First-principles data

When In5P2AsSb2 [R3m] is calculated with GGA-PBEsol, the lowest optical phonon frequency at Γ (imaginary shown as negative) is 25.71 cm⁻¹. When MgNi3Ag2 [P-3m1] is calculated with PET-OMat-S (machine-learned potential), the lowest optical phonon frequency at Γ (imaginary shown as negative) is 90.45 cm⁻¹. We ran Stillinger-Weber (force field) on ZnHgSeTe [P3m1] (-1.5% biaxial strain in the (001) plane) and found that its lowest optical phonon frequency at Γ (imaginary shown as negative) is 29.14 cm⁻¹. We ran HSE06 hybrid DFT on ScPt5Al2 [I4/mmm] and found that its lowest optical phonon frequency at Γ (imaginary shown as negative) is 77.16 cm⁻¹. We ran r2SCAN meta-GGA on Hg3Mg3Se5Te [P3m1] and found that its lowest optical phonon frequency at Γ (imaginary shown as negative) is 16.25 cm⁻¹. We ran r2SCAN meta-GGA on YScCu2Ga2 [P-3m1] (at 9 GPa) and found that its lowest optical phonon frequency at Γ (imaginary shown as negative) is 97.94 cm⁻¹. We ran r2SCAN meta-GGA on lead antimonate [C2/m] (on the lattice of Ca2Sb2O7) and found that its lowest optical phonon frequency at Γ (imaginary shown as negative) is -120.3 cm⁻¹. We ran PET-OMAD-S (machine-learned potential) on HfTiC2 [Pmmn] and found that its lowest optical phonon frequency at Γ (imaginary shown as negative) is 141.9 cm⁻¹. When hcp iron is calculated with GGA-PBEsol, the lowest optical phonon frequency at Γ (imaginary shown as negative) is 245.4 cm⁻¹. When SnC2N2Se2 [P-1] is calculated with r2SCAN+rVV10, the lowest optical phonon frequency at Γ (imaginary shown as negative) is 36.45 cm⁻¹. When ε1-Cu3Ge [Pmmn] (+1.5% biaxial strain in the (001) plane) is calculated with PET-OMat-S (machine-learned potential), the lowest optical phonon frequency at Γ (imaginary shown as negative) is 95.61 cm⁻¹. We ran r2SCAN meta-GGA on Zr3Sc3Ru2Pd4 [I4/mmm] (-0.8% biaxial strain in the (110) plane) and found that its lowest optical phonon frequency at Γ (imaginary shown as negative) is 69.37 cm⁻¹. When D1a TiCu4 is calculated with GGA-PBEsol, the lowest optical phonon frequency at Γ (imaginary shown as negative) is 164.6 cm⁻¹, the phonon resistivity ρ_ph perpendicular to c at room temperature is 24.71 uOhm cm, the phonon contribution to the c-axis resistivity at room temperature is 12.92 uOhm cm, the EPC constant λ is 0.150 and the electronic MFP λ_e (T = 300 K) is 12.42 nm. When Heusler MnRh2Si is calculated with GGA-PBEsol, the lowest optical phonon frequency at Γ (imaginary shown as negative) is 175.2 cm⁻¹. When Ti6InGa [P-6m2] is calculated with GGA-PBEsol, the lowest optical phonon frequency at Γ (imaginary shown as negative) is 108.5 cm⁻¹. When AlB2N2P [I-4m2] (at 10 GPa) is calculated with r2SCAN meta-GGA, the lowest optical phonon frequency at Γ (imaginary shown as negative) is 292.1 cm⁻¹, the average lattice thermal conductivity at room temperature is 98.35 W m-1 K-1, the basal-plane (⊥ c) lattice thermal conductivity at room temperature is 109.6 W m-1 K-1 and the isotropic average of the lattice thermal conductivity tensor at room temperature in the absence of isotopic disorder is 102.0 W m-1 K-1. We ran r2SCAN meta-GGA on InAl3Sb4 [R3m] and found that its lowest optical phonon frequency at Γ (imaginary shown as negative) is 35.25 cm⁻¹. We ran r2SCAN meta-GGA on CaMo2O4 [I4_1/amd] (+3.6% uniaxial strain along [100], other dimensions held) and found that its lowest optical phonon frequency at Γ (imaginary shown as negative) is -152.4 cm⁻¹. We ran r2SCAN meta-GGA on CaAl2B2O7 [R32] (at 4 GPa) and found that its lowest optical phonon frequency at Γ (imaginary shown as negative) is -56.97 cm⁻¹, its relative permittivity ε_r (electronic contribution, averaged over directions) is 2.413, its long-wavelength index of refraction (isotropic average) is 1.553 and its Δn (n_e − n_o) is -0.069. We ran GGA-PBEsol on mercury(II) molybdate [C2/c] (+0.8% uniaxial strain along [100]) and found that its lowest optical phonon frequency at Γ (imaginary shown as negative) is 61.15 cm⁻¹, its relative permittivity ε_r (electronic contribution, averaged over directions) is 5.557 and its long-wavelength index of refraction (isotropic average) is 2.357. We ran rVV10 on GeSc4STe6 [P-3m1] and found that its lowest optical phonon frequency at Γ (imaginary shown as negative) is 17.73 cm⁻¹. We ran DFT-LDA on BaPb2 [P-3m1] and found that its lowest optical phonon frequency at Γ (imaginary shown as negative) is 81.09 cm⁻¹. We ran r2SCAN+D3(BJ)-ATM on RbLi2YCl6 [R-3] (at 4 GPa) and found that its lowest optical phonon frequency at Γ (imaginary shown as negative) is 53.46 cm⁻¹, its relative permittivity ε_r (electronic contribution, averaged over directions) is 2.685, its long-wavelength index of refraction (isotropic average) is 1.639 and its Δn (n_e − n_o) is -0.077. We ran PET-OMAD-S+D3(BJ) (machine-learned potential) on Al3P2As [I-4m2] and found that its lowest optical phonon frequency at Γ (imaginary shown as negative) is 93.32 cm⁻¹. When TaNb3PN3 [Cm] is calculated with PET-OMAD-S (machine-learned potential), the lowest optical phonon frequency at Γ (imaginary shown as negative) is 147.9 cm⁻¹. We ran PET-MAD-S 1.6 (machine-learned potential) on Mg3Se2Te [Imm2] and found that its lowest optical phonon frequency at Γ (imaginary shown as negative) is 59.55 cm⁻¹. We ran HSE06 hybrid DFT on ScRhNiLi [F-43m] and found that its lowest optical phonon frequency at Γ (imaginary shown as negative) is 155.4 cm⁻¹. We ran HSE06 hybrid DFT on ZrO [P4/nmm] and found that its lowest optical phonon frequency at Γ (imaginary shown as negative) is 171.7 cm⁻¹. When silver aluminum sulfide [P4_2/m] (on the lattice of AgAlSe2) is calculated with GGA-PBEsol, the lowest optical phonon frequency at Γ (imaginary shown as negative) is 43.84 cm⁻¹. When orthorhombic copper germanium selenide (-1% biaxial strain in the (001) plane) is calculated with r2SCAN meta-GGA, the lowest optical phonon frequency at Γ (imaginary shown as negative) is 52.59 cm⁻¹. We ran r2SCAN meta-GGA on Ru2Cu2Zn3Cd [Fmmm] and found that its lowest optical phonon frequency at Γ (imaginary shown as negative) is 59.81 cm⁻¹. When 1T-SiTe2 [P-3m1] (-1.2% biaxial strain in the (0001) plane) is calculated with r2SCAN+rVV10, the lowest optical phonon frequency at Γ (imaginary shown as negative) is 85.19 cm⁻¹.